According to rev-vdW-DF2, CHCHCCHC* dissociation into CHCCHC* + CH* on the silicon-terminated (210) surface of HfSi (b < c < a setting) has a transition-state C–C bond length for the bond being broken of 2.55 angstrom, a modulus of the imaginary harmonic frequency of the transition structure on a rigid slab of 102 cm^-1, a net Bader charge of the adsorbate at the transition state of -3.55 e and a ΔZPE‡ (forward) of -0.12 eV. At the rev-vdW-DF2 level, the reaction CCC* → C2* + C* on Al/Cu-terminated η2-CuAl(001) (axes b < c < a) shows a transition-state C–C bond length for the bond being broken of 1.97 angstrom, a modulus of the imaginary harmonic frequency of the transition structure on a rigid slab of 325 cm^-1, a net Bader charge of the adsorbate at the transition state of -3.53 e and a ΔZPE‡ (forward) of -0.07 eV. At the rev-vdW-DF2 level, CCC(a) → C2(a) + C(a) on the nickel (111) surface (remark: the surface itself rearranges) shows a transition-state C–C bond length for the bond being broken of 1.69 angstrom, a modulus of the imaginary harmonic frequency of the transition structure on a rigid slab of 85 cm^-1, a net Bader charge of the adsorbate at the transition state of -1.25 e and a ΔZPE‡ (forward) of -0.04 eV. At the rev-vdW-DF2 level, the reaction CHCCHCHCC* → CCHCHCC* + CH* on Al-terminated D023-ZrAl3(110) shows a transition-state C–C bond length for the bond being broken of 2.32 angstrom, a modulus of the imaginary harmonic frequency of the transition structure on a rigid slab of 177 cm^-1, a net Bader charge of the adsorbate at the transition state of -5.02 e and a ΔZPE‡ (forward) of -0.07 eV.